First-principles data

crystal & space group & case & theory & remark & result \\
\hline
CuH6IrK2(11-20) & P-3m1, no. 164 & d_slab = 11.3 Å & HSE06 & - & calculated direct band gap 2.858 eV \\
Ti3AgCu4 & Pmm2 & neutral Ti vacancy (next to 2 Ag, 7 Cu and 3 Ti), 32-atom cell, from the pure elements & PBEsol & - & defect formation energy 1.72 eV \\
NbRhSe2Te2 & Pm, no. 6 & sheet, number of layers: 1 & LDA & - & calculated VBM–CBM gap 0.28 eV \\
In2Ga3AsSb4 & R3m & (11-20) surface, 8.8 Å film & PBEsol & - & calculated direct band gap 0.870 eV \\
anti-CdI2-type Ti2O & P-3m1 & N substituting for O, 25% N & r2SCAN & - & a-axis length 2.970 Å; unit-cell edge length c 4.775 Å; average nearest-neighbor distance at the 6-coordinate dopant site 2.096 Å; change in average atomic volume 0.381 % \\
Br4I2Rb2Te(1 0 1) & I4/m, no. 87 & d_slab = 12.7 Å & BEEF-vdW & - & IP 6.17 eV \\
AlVW & P3m1, no. 156 & - & r2SCAN & - & DOS near EF (about ±0.2 eV) 0.355 states/eV per atom; mean Fermi velocity ⟨vF⟩ 4.656 10⁵ m/s \\
HgTe4Zn3 & P1, no. 1 & selenium substituting for tellurium (site 4 of 4), substituted fraction x = 1/16 & r2SCAN & - & substitutional energy -0.26 eV \\
Sc2VIr5B2 & P4/mbm & C substituting for B, 1 in 8 & PBEsol+DMFT & - & long-time d-shell moment in the paramagnet (maximum over sites) 0.816 μB; maximum equal-time d-shell moment 1.943 μB \\
MoO11Ta2W & R3m, no. 160 & zirconium substituting for tantalum (site 2 of 2), substituted fraction x = 1/4 & mBEEF & doubtful: it includes the strain energy of another functional's geometry & substitutional energy 0.81 eV \\
PRh5Zr & P4/mmm, no. 123 & neutral hydrogen interstitial defect, cell size N_atoms = 28 & r2SCAN & - & DOS near EF (about ±0.4 eV) 0.624 states/eV per atom \\
SSc2 & P63/mmc, no. 194 & - & HSE06 & - & calculated VBM–CBM gap 0.00 eV \\